formula; symmetry; method; remark; energy of formation [eV per atom]; observed
CrSi2; Fm-3m; GGA-PBEsol; -; 0.15; CrSi2 (P6222): formation enthalpy = -77.3 kJ/mol (298 K)
Nb2TaSrO6; Amm2; DFT-LDA; -; -2.72; -
In2Cu3Au; P-6m2; GGA-PBEsol; -; 0.06; -
GaBP2; P-4m2; r²SCAN; doubtful: it includes the strain energy of another functional's geometry; -0.25; -
LaMg7; P4/mmm; r²SCAN; -; -0.04; -
GaMn2B2; Cmmm; GGA-PBEsol; -; -0.38; -
MnFe2Ni9; P-3m1; GGA-PBEsol; -; -0.09; -
TiSnSi2O8; P-4m2; SCAN; doubtful: it includes the strain energy of another functional's geometry; -2.66; -
SrC2N2Se2; C2/c; PET-OMAD-S (machine-learned potential); -; -0.31; -
Zn3SSeTe; P3m1; GGA-PBE; -; -0.61; -
ordered NiGe0.125Si0.875; R3; GGA-PBE; -; -0.37; -
HfTi5CN5; Cm; PET-MAD-S 1.6 (machine-learned potential); -; -1.85; -
CuPtCoTi; Pmmm; GGA-PBEsol; -; -0.49; -
SbNbTe4; P-6m2; r²SCAN; doubtful: it includes the strain energy of another functional's geometry; -0.14; -
SnCdPAs; R3m; r²SCAN; doubtful: it includes the strain energy of another functional's geometry; -0.14; -
Hf2ZrTiSe8; P-42m; DFT-LDA; -; -1.02; -
AlY2BN4; Pm; MS2; doubtful: it includes the strain energy of another functional's geometry; -1.22; -
Ga2Te5; I4/m; rev-vdW-DF2; -; -0.23; -
ordered ZnS0.6Se0.4; Imm2; GGA-PBE; -; -0.50; -
In2Zr3Ca3C2; P-4m2; r²SCAN; -; -0.40; -
CuIr; P-6m2; DFT-LDA; -; 0.15; -
YGa5N6; P3m1; PET-OMAD-S+D3(BJ) (machine-learned potential); -; -0.75; -
BiAuK2I6; Fm-3m; PW91; doubtful: it includes the strain energy of another functional's geometry; -0.83; -
InSbPAs; Pmm2; PET-OMat-S (machine-learned potential); doubtful: it relaxed to a cell whose proportions differ from the given one's by over 8%; 0.02; -
V3Zr2ErB5; P63/mmc; GGA-PBE; -; -0.12; -
NiCuRu; I4mm; DFT-LDA; doubtful: it includes the strain energy of another functional's geometry; 0.19; -
MoZrO5; Pm; DFT-LDA; doubtful: it includes the strain energy of another functional's geometry; -2.77; -
Ni3CrLi4O8; R-3m; PBE+U; -; -1.75; -
rock-salt TaC; -; GGA-PBEsol; -; -0.68; formation enthalpy = -34 kcal/mol (cubic face-centered)
HfSi5N8; Pm; PET-OMat-S (machine-learned potential); -; -1.11; -
2H-TaSe2; P63/mmc; PET-MAD-S 1.6 (machine-learned potential); doubtful: it includes the strain energy of another functional's geometry; -0.92; -
Ru3Cu2; P-3m1; DFT-LDA; doubtful: it includes the strain energy of another functional's geometry; 0.95; -